Calculated properties

[r²SCAN molecular dynamics] amorphous HfO2 with 6.7 OH per nm², then modified (OH replaced by Cl: 3.3 per nm²), recoil ejection of HfCl2 from the surface, kick along the outward normal to the group HfCl2 as a whole with ligands that it shared with its neighbours, which has 5 Hf-O and 2 Cl-Hf bonds to the surface and whose Hf lies 3.39 Å below the highest atom, 1.19 nm² cell at 0 K (remark: not checked against measurements; a learned potential made the glass): outward translational energy of desorbed HfCl2(OH)2 (estimated, 20.24 eV recoil) = 1.22 eV, outward translational energy of desorbed HfCl2(OH)2 (estimated, 22.77 eV recoil) = 2.87 eV, outward translational energy of desorbed HfCl2(OH)2 (estimated, 28.97 eV recoil) = 7.78 eV